With DFT-r2SCAN, we obtain for an In atom (bonded to 6 O; 3.86 Å from the defect) at two interstitial H from a split H2 (charge 0; as one H on metal and a hydroxyl; the metals nearest to either H are Zn at 1.7 Å, Zn at 1.7 Å, Zn at 2.3 Å, Zn at 2.4 Å and Zn at 2.6 Å) in a-InZnO (In:Zn = 1:5) (remark: such values missed their lab check, which had only other elements; a learned potential made the glass) a quadrupole coupling C_Q of ¹¹⁵In of 146 MHz and a field-gradient asymmetry η of 0.78. Calculations on an In atom (bonded to 5 O; to 4 O without the defect; 2.89 Å from the defect) at interstitial H (charge -1; as a hydroxyl; nearest metals In at 2.4 Å, In at 2.6 Å, In at 2.6 Å, In at 2.9 Å and In at 2.9 Å) in In<sub>2</sub>O<sub>3</sub> in the amorphous state with DFT-r2SCAN (remark: such values missed their lab check, which had only other elements; a learned potential made the glass; it may ionize in a larger cell; metals trap two of the electrons, and in HSE06 such forms are almost never as stable as charge +1; includes a lasting rearrangement of the glass) yield a quadrupole coupling C_Q of ¹¹⁵In of -228 MHz and a field-gradient asymmetry η of 0.55. Calculations on an In atom (bonded to 5 O; to 6 O without the defect; 2.92 Å from the defect) at an O vacancy (charge +2; the missing O was bonded to 1 In and 2 Ga; nearest metals Ga at 1.9 Å, In at 2.0 Å, Ga at 2.2 Å, In at 2.9 Å and Ga at 3.6 Å) in non-crystalline In–Ga–Zn oxide with [In]:[Ga]:[Zn] = 2:3:1 with HSE06 on r2SCAN geometries (remark: such values missed their lab check, which had only other elements; a learned potential made the glass; includes a lasting rearrangement of the glass) yield a quadrupole coupling C_Q of ¹¹⁵In of -96 MHz. Calculations on an In atom (bonded to 4 O; to 5 O without the defect; 2.61 Å from the defect) at an O vacancy (charge +2; the missing O was bonded to 2 In and 1 Ga; nearest metals In at 1.6 Å, Ga at 2.6 Å, In at 2.6 Å, Ga at 3.1 Å and Ga at 3.6 Å) in a-InGaO (In:Ga = 1:2) with DFT-r2SCAN (remark: such values missed their lab check, which had only other elements; a learned potential made the glass; includes a lasting rearrangement of the glass) yield a quadrupole coupling C_Q of ¹¹⁵In of -272 MHz and a field-gradient asymmetry η of 0.62.